formula  space group  system  theory  remark  result
(001) CoFe₄ surface  No. 12  10.3 Å thick film  DFT (r2SCAN)  doubtful  DOS within ~0.2 eV of E_F 2.007 states/eV per atom
(010) ordered NiGe₀.₅Si₀.₅ surface  No. 11  6.8 Å thick film  DFT-PBEsol  -  DOS within ~0.2 eV of E_F 0.442 states/eV per atom
(001) orthorhombic SnTi₃ surface  -  9.5 Å thick film  DFT-PBE  -  DOS within ~0.2 eV of E_F 1.431 states/eV per atom
Pb₃C₂Ge  No. 156  -  DFT (r2SCAN)  -  DOS within ~0.2 eV of E_F 0.227 states/eV per atom
(001) B33 NiZr surface  -  10.0 Å thick film  DFT-PBEsol  -  DOS within ~0.2 eV of E_F 0.855 states/eV per atom
Fe2Co3  I4/mmm  (001) surface, 7.1 Å film  PW91  -  DOS within ~0.2 eV of E_F 0.714 states/eV per atom; DOS spin polarization near E_F -62.89 %; maximum atom-resolved spin moment 2.700 μB
TiTaSi2  P-6m2  (11-20) surface, 8.7 Å film  DFT-PBEsol  -  DOS within ~0.2 eV of E_F 0.669 states/eV per atom
TiW2  Fmmm  -  DFT-PBE  -  DOS within ~0.2 eV of E_F 1.006 states/eV per atom; average electron speed at the Fermi level 4.438 10⁵ m/s
SnSTe  No. 156  two-dimensional (2D) nanosheet, 1 monolayer  vdW-DF-cx  -  DOS within ~0.2 eV of E_F 0.422 states/eV per atom
(112̄0) TaSi₂C₃ surface  No. 156  7.9 Å thick film  DFT (LDA)  -  DOS within ~0.2 eV of E_F 0.199 states/eV per atom
iron monoboride (FeB)  -  film, in (001) orientation,, ≈7 Å thick, B → P substitution at the outermost B sites  DFT-PBEsol  -  DOS within ~0.2 eV of E_F 0.637 states/eV per atom; DOS spin polarization near E_F -38.24 %; maximum atom-resolved spin moment 1.448 μB
chromium dioxide (CrO₂)  -  film, in (001) orientation,, ≈7 Å thick, O → S substitution at the outermost O sites  DFT-PBEsol  -  DOS within ~0.2 eV of E_F 0.338 states/eV per atom; DOS spin polarization near E_F 95.87 %; maximum atom-resolved spin moment 2.619 μB
SnAgAu₂  No. 187  -  DFT (LDA)  -  DOS within ~0.2 eV of E_F 0.493 states/eV per atom
(112̄0) anti-CdCl2-type diyttrium carbide surface  -  7.1 Å thick film  DFT (r2SCAN)  -  DOS within ~0.2 eV of E_F 0.710 states/eV per atom
PtCoFe  No. 44  -  DFT-PBEsol  -  DOS within ~0.2 eV of E_F 1.122 states/eV per atom; average electron speed at the Fermi level 2.729 10⁵ m/s; DOS spin polarization near E_F -62.39 %; maximum atom-resolved spin moment 2.700 μB
Ta₂CS  -  film, in (112̄0) orientation,, ~8 Å thick, indexed on the ordered crystal's axes, outermost C replaced by N  DFT-PBEsol  -  DOS within ~0.2 eV of E_F 0.513 states/eV per atom
(001) rocksalt hafnium carbide surface  -  13.9 Å thick film  r2SCAN+SOC  -  DOS within ~0.2 eV of E_F 0.113 states/eV per atom
(001) fcc indium surface  -  11.7 Å thick film  DFT-PBEsol  doubtful  DOS within ~0.2 eV of E_F 0.439 states/eV per atom
(100) NiPdGe surface  No. 129  5.4 Å thick film  DFT (r2SCAN)  -  DOS within ~0.2 eV of E_F 0.489 states/eV per atom
(100) ordered PdGe₀.₅Si₀.₅ surface  No. 31  6.9 Å thick film  DFT-PBE  -  DOS within ~0.2 eV of E_F 0.359 states/eV per atom
SiWN₂  No. 156  -  DFT-PBE  -  DOS within ~0.2 eV of E_F 0.090 states/eV per atom
ScVMnCo  P4mm  (110) surface, 8.3 Å film  AM05  doubtful  DOS within ~0.2 eV of E_F 1.105 states/eV per atom
(111) L12 NiFe₃ surface  -  8.3 Å thick film  DFT-PBEsol  -  DOS within ~0.2 eV of E_F 1.214 states/eV per atom; DOS spin polarization near E_F -67.47 %; maximum atom-resolved spin moment 2.767 μB
NiAg3  Pm-3m  (111) surface, 4.6 Å film  DFT-PBE  doubtful  DOS within ~0.2 eV of E_F 0.725 states/eV per atom
(010) ordered Ta₀.₅Nb₀.₅As₀.₅P₀.₅ surface  No. 44  5.2 Å thick film  DFT-PBE  -  DOS within ~0.2 eV of E_F 0.990 states/eV per atom
zirconium monosulfide (ZrS)  -  film, in (101̄0) orientation,, ≈12 Å thick, S → N substitution at the outermost S sites  DFT (r2SCAN)  -  DOS within ~0.2 eV of E_F 0.468 states/eV per atom
MoNbS₄  No. 8  two-dimensional (2D) nanosheet, thickness of 2 layers  rVV10  -  DOS within ~0.2 eV of E_F 0.555 states/eV per atom
Pd2Si  P-62m  (10-10) surface, 16.8 Å film  DFT-PBEsol  -  DOS within ~0.2 eV of E_F 0.233 states/eV per atom
(010) SnCuAg₂ surface  No. 11  4.6 Å thick film  DFT (r2SCAN)  -  DOS within ~0.2 eV of E_F 0.431 states/eV per atom
(112̄0) PtLi surface  No. 187  8.3 Å thick film  RPBE  -  DOS within ~0.2 eV of E_F 0.532 states/eV per atom
Al₂NiRu  -  film, in (110) orientation,, thickness: approx. 10 Å  DFT (r2SCAN)  -  DOS within ~0.2 eV of E_F 0.471 states/eV per atom
(112̄0) WHfN₂ surface  No. 187  7.3 Å thick film  vdW-DF-cx  -  DOS within ~0.2 eV of E_F 0.555 states/eV per atom